{"formula": "bare (1̄11) surface of monoclinic HfO₂", "case": "surface Hf atom (bonded to 6 O, and to F of the adsorbate; 0.9 Å below the adsorbate-free surface's top heavy atom; one of 3 alike) beside reacted F2 (split into 2 × F (on Hf)), coverage 0.76 × 10¹⁴ cm⁻²", "xc": "HSE06 ΔSCF on r2SCAN+rVV10 geometries", "remark": "its lab check passed, but had no case like this; its calibration, in a metal, may not carry over; other products may be lower; less sure for a transition metal in a compound", "binding energy Eb of the hafnium 4f7/2 level with respect to the vacuum level of the surface without adsorbates (calibrated to one measured line) [eV]": 21.53}
{"formula": "gaseous tetrakis(diethylamido)hafnium (Hf(NEt2)4)", "case": "Hf atom (bonded to 4 N), isolated molecule", "xc": "PBEsol ΔSCF on r2SCAN+rVV10 geometries", "remark": "its lab check passed, but lacked some of these elements; its calibration, in a metal, may not carry over; less sure for a transition metal in a compound", "Hf 4f7/2 core ionization energy (vacuum-level reference, calibrated using one measured peak) [eV]": 19.78}
{"formula": "bare Mo(110)", "case": "Hf atom (in C11H13Hf; bonded to H and 11 C, and to 3 Mo of the surface) of reacted HfCp2Me2 (split into C11H13Hf (on Mo) and CH3 (on Mo)), coverage 0.89 per nm²", "xc": "PBEsol ΔSCF on r2SCAN+rVV10 geometries", "remark": "its lab check passed, but had no case like this; its calibration, in a metal, may not carry over; other products may be lower; less sure for a transition metal in a compound", "Hf 4f7/2 BE (vs. EF, one-point calibration to experiment) [eV]": 15.25}
{"formula": "TiN(111), with a full layer of O in the places of the next N, and H on one O in three", "case": "Hf atom (bonded to 4 O, and to O of the surface) of intact adsorbed Hf(OMe)4, coverage 1.08 per nm²", "xc": "RPBE ΔSCF on r2SCAN+rVV10 geometries", "remark": "its lab check passed, but had no case like this; an idealized termination; its calibration, in a metal, may not carry over; the hole is probably overscreened in this small cell; less sure for a transition metal in a compound", "Hf 4f7/2 BE (vs. EF, one-point calibration to experiment) [eV]": 16.78}
{"formula": "α-cristobalite SiO2(101) with 4.9 single silanols per nm²", "case": "Hf atom (in C12H29HfN3; bonded to 3 N, and to 2 O of the surface) of the adsorbed product of the step O-Hf(NEt2)3* + H → O-Hf(NEt2)2(NEtCHMe)* + H2 (earlier: Hf(NEt2)4 binds at O-H and loses NEt2 as HNEt2), coverage 0.61 per nm²", "xc": "r2SCAN ΔSCF on r2SCAN+rVV10 geometries", "remark": "its lab check passed, but had no case like this; its calibration, in a metal, may not carry over; the product may have lower forms; less sure for a transition metal in a compound", "binding energy Eb of the hafnium 4f7/2 level with respect to the vacuum level of the surface without adsorbates (calibrated to one measured line) [eV]": 20.81}
{"formula": "bare Cu2O(111)", "case": "Hf atom (in Cl3Hf; bonded to 3 Cl, and to 2 O of the surface) of the adsorbed product of the step HfCl4 → HfCl3* + Cl*, coverage 0.81 per nm²", "xc": "HSE06 ΔSCF on r2SCAN+rVV10 geometries", "remark": "its lab check passed, but had no case like this; another termination may be more stable; the surface is metastable, as it has a lower form; its calibration, in a metal, may not carry over; the product may have lower forms; less sure, as electrons probably drifted into a level that the hole pulls down; less sure for a transition metal in a compound", "binding energy Eb of the hafnium 4f7/2 level with respect to the vacuum level of the surface without adsorbates (calibrated to one measured line) [eV]": 21.71}
{"formula": "bare W(110) slab", "case": "Hf atom (bonded to 4 Br, and to W of the surface) of intact adsorbed HfBr4, coverage 0.88 × 10¹⁴ cm⁻²", "xc": "PBEsol ΔSCF on r2SCAN+rVV10 geometries", "remark": "its lab check passed, but had no case like this; its calibration, in a metal, may not carry over; at best metastable, as a reacted form is lower; less sure for a transition metal in a compound", "Hf 4f7/2 BE (vs. EF, one-point calibration to experiment) [eV]": 15.18}
{"formula": "bare Si(111), with adatoms and rest atoms (2×2)", "case": "Hf atom (in Cl3Hf; bonded to 3 Cl, and to 2 Si of the surface) of reacted HfCl4 (split into Cl3Hf (on Si) and Cl (on Si)), coverage 0.65 × 10¹⁴ cm⁻²", "xc": "r2SCAN ΔSCF on r2SCAN+rVV10 geometries", "remark": "its lab check passed, but had no case like this; the real surface's full reconstruction is left out; its calibration, in a metal, may not carry over; other products may be lower; less sure, as electrons probably drifted into a level that the hole pulls down; less sure for a transition metal in a compound", "binding energy Eb of the hafnium 4f7/2 level with respect to the vacuum level of the surface without adsorbates (calibrated to one measured line) [eV]": 20.94}